compound & symmetry & system & functional & remark & result \\
\hline
the aqueous oxidation of the Si-H bond of Si(GeH3)(SiH3)2-H (a cluster model of SiGe) by HO2⁻ & - & 3 further explicit waters, etchant at 1 mol/L, multistep oxidation & LC-ωPBE-D3(BJ)/SMD//B3LYP-D4 & this method missed its lab check & ΔG‡ at 25 °C (maximum rise in G from the reactants or any prior minimum) 121.1 kJ mol⁻¹; log10(k$_{Eyring}$/s⁻¹) per bond at 25 °C with 1 mol/L etchant -8.4 \\
titanium trialuminide & I4/mmm & (101) surface plane, outer planes as cut: Al/Ti/Al/Al at depths of 0.0/0.9/1.8/2.6 Å, axes: 3.8 × 3.8 × 8.6 Å & optB88-vdW//rev-vdW-DF2 & not checked against measurements & surface energy (at mid-range chemical potentials) 2.14 J/m^2 \\
a-SiO$_2$ slab with 4.1 surface OH per nm² & - & reaction O-[C4H12NSi]* + HfCp(OMe)3 → O-Hf(C5H5)(OMe)2* + [C4H12NSi]OMe (HfCp(OMe)3 = (cyclopentadienyl)trimethoxohafnium) at a full inhibitor layer of bis(dimethylamino)dimethylsilane (bound by SiMe2(NMe2)2 + H* → SiC4H12N* + C2H7N; 2.1 per nm²), 1.45 nm² supercell & optB88-vdW//r2SCAN+rVV10 & not checked against measurements; one patch of a glass that a learned potential made; the slab has a lower form & reaction energy from the separated reactants to the adsorbed products -0.15 eV \\
titanium nitride & Fm-3m & stretched along [100], otherwise unconstrained & PBEsol & not checked against measurements; in r2SCAN an instability sets in before the peak & engineering strain corresponding to the ideal tensile strength 15 % \\
a-TiO$_2$ slab with 4.1 surface OH per nm² & - & MoCl5 adsorbed, at a gas pressure of 10 Pa, in a 1.46 nm² simulation cell & transition-state theory on HSE06-D3(BJ)//r2SCAN+rVV10 & not checked against measurements; includes a surface proton's move; one patch of a glass that a learned potential made & base-10 logarithm of the equilibrium fractional coverage of the intact adsorbate at 250 °C, without reactions -0.2 \\
Pt & Fm-3m & B step (close-packed, with a triangular microfacet) on the (111) surface, unreconstructed, one layer high, from the vicinal (775) surface with terraces 15.2 Å wide & RPBE on rescaled PBEsol geometries & such dipoles came out smaller than the few measured ones & electric dipole moment of one repeat length of step (positive for work function change ΔΦ < 0) 0.175 D \\
gas-phase dissociative ionization e⁻ + SiH(OMe)3 → Si(OMe)3 + H⁺ + 2 e⁻ & - & - & r2SCAN-D4//ωB97X-D3(BJ) & not checked against measurements & 0 K thermochemical threshold energy 17.50 eV \\
the reaction CH3C* → CH3* + C* on Al-terminated γ-TiAl(110) & - & - & RPBE//rev-vdW-DF2 & not checked against measurements & reaction energy at infinite separation of the adsorbed species 0.26 eV \\